Simulation summary

| formula | space group | system | functional | result |
|---|---|---|---|---|
| TiFe7 | Pmmm | - | r2SCAN+DMFT at 600 K with a fixed double counting | resistivity's change with a tenth of the assumed scattering rate 10 %; paramagnet's power factor at 600 K by DMFT 0.4 μW/(cm K²); paramagnet's electronic thermal conductivity at 600 K by DMFT 16.2 W/(m K) |
| FeCo3Ge | Cmcm | - | r2SCAN+DMFT at 600 K with a fixed double counting | resistivity's change with a tenth of the assumed scattering rate 5 %; paramagnet's power factor at 600 K by DMFT 0.5 μW/(cm K²); paramagnet's electronic thermal conductivity at 600 K by DMFT 10.6 W/(m K) |
| Co7Ni6 | R-3m | - | r2SCAN+DMFT at 600 K with a fixed double counting | resistivity's change with a tenth of the assumed scattering rate 19 %; paramagnet's electronic thermal conductivity at 600 K by DMFT 26.7 W/(m K) |
| InIrO4 | P21/c | - | r2SCAN+DMFT at 600 K | resistivity's change with a tenth of the assumed scattering rate 60 % |
| Mn5Ga2Si | Cmcm | double counting: fixed, bands: r2scan, kelvin: 600 | r2SCAN+DMFT at 600 K with a fixed double counting | resistivity's change with a tenth of the assumed scattering rate 2 %; paramagnet's power factor at 600 K by DMFT 0.2 μW/(cm K²); electrons' thermal conductivity at 600 K by DMFT 7.11 W/(m K) |
| Fe7Ni3 | C2/m | - | r2SCAN+DMFT at 600 K with a fixed double counting | resistivity's change with a tenth of the assumed scattering rate 8 %; paramagnet's power factor at 600 K by DMFT 0.0 μW/(cm K²); paramagnet's electronic thermal conductivity at 600 K by DMFT 18.4 W/(m K) |
| CoRu | Pmma | - | r2SCAN+DMFT at 600 K with a fixed double counting | resistivity's change with a tenth of the assumed scattering rate 73 % |
| DyYFe4 | F-43m | - | r2SCAN+DMFT at 600 K with a fixed double counting | resistivity's change with a tenth of the assumed scattering rate 11 %; paramagnet's electronic thermal conductivity at 600 K by DMFT 12.0 W/(m K) |
| Co3Zn5 | P4/mmm | - | r2SCAN+DMFT at 600 K with a fixed double counting | resistivity's change with a tenth of the assumed scattering rate 67 % |
| L12 FeNi3 | Pm-3m | - | r2SCAN+DMFT at 600 K with a fixed double counting | resistivity's change with a tenth of the assumed scattering rate 20 %; paramagnet's electronic thermal conductivity at 600 K by DMFT 18.6 W/(m K) |
| Fe2Ni9Sb | P4/mmm | - | r2SCAN+DMFT at 600 K with a fixed double counting | resistivity's change with a tenth of the assumed scattering rate 14 %; paramagnet's power factor at 600 K by DMFT 0.8 μW/(cm K²); paramagnet's electronic thermal conductivity at 600 K by DMFT 15.3 W/(m K) |
| Ti4MoCo3 | P4/mmm | double counting: fixed, bands: r2scan, kelvin: 600 | r2SCAN+DMFT at 600 K with a fixed double counting | resistivity's change with a tenth of the assumed scattering rate 75 % |
| Fe5Ga3 | I4/mmm | j: 0.68, double counting: fixed, bands: r2scan, kelvin: 600 | r2SCAN+DMFT at 600 K with J = 0.68 eV and a fixed double counting | resistivity's change with a tenth of the assumed scattering rate 18 %; paramagnet's power factor at 600 K by DMFT 1.4 μW/(cm K²); paramagnet's electronic thermal conductivity at 600 K by DMFT 11.5 W/(m K) |
| LuMn2 | Cmcm | j: 0.95, double counting: fixed, bands: r2scan, kelvin: 600 | r2SCAN+DMFT at 600 K with J = 0.95 eV and a fixed double counting | resistivity's change with a tenth of the assumed scattering rate 3 %; paramagnet's power factor at 600 K by DMFT 0.2 μW/(cm K²); paramagnet's electronic thermal conductivity at 600 K by DMFT 9.1 W/(m K) |
| Mn7Pt9 | I4/mmm | - | r2SCAN+DMFT at 600 K with a fixed double counting | resistivity's change with a tenth of the assumed scattering rate 23 %; paramagnet's power factor at 600 K by DMFT 3.5 μW/(cm K²); paramagnet's electronic thermal conductivity at 600 K by DMFT 15.4 W/(m K) |
| CoOs | Pmma | double counting: fixed, bands: pbesol, kelvin: 600 | PBEsol+DMFT at 600 K with a fixed double counting | resistivity's change with a tenth of the assumed scattering rate 74 % |